{"compound": "SnGaV4N2", "space_group": "P-6m2, No. 187", "method": "r2SCAN", "EFG tensor eigenvalue Vzz for Ga [×10²¹ V/m²]": -15.3, "Ga-site field-gradient asymmetry parameter": 0.00, "size of the Ga NMR quadrupolar coupling CQ [MHz]": 63.1, "highest-frequency Ga NQR line [MHz]": 31.6, "EFG tensor eigenvalue Vzz for Sn [×10²¹ V/m²]": -27.5, "Sn-site field-gradient asymmetry parameter": 0.00}
{"compound": "PtPd3Se4", "space_group": "P42/m, No. 84", "method": "r2SCAN", "average Bader volume of Pd [Å³]": 19.4, "average Bader volume of Pt [Å³]": 20.7, "average Bader volume of Se [Å³]": 20.5}